Calculated properties

Calculations on hydrogen at an interstitial site next to an iron dopant on a gallium site in wurtzite gallium nitride (P6₃mc) (spin state with total moment 5 μB for defect charge +1 and 4 μB for defect charge 0, metastable form of the defect at charge +1) with r²SCAN + one-dimensional multiphonon theory with HSE06 coupling (remark: the carrier changes its orbital on the way; one vibration describes it poorly; from an extrapolated curve; other routes probably dominate; such values missed their lab check badly, and real capture can be far faster) yield a direct multiphonon electron capture cross-section at 300 K, charge state +1 of 1.2e-14 cm².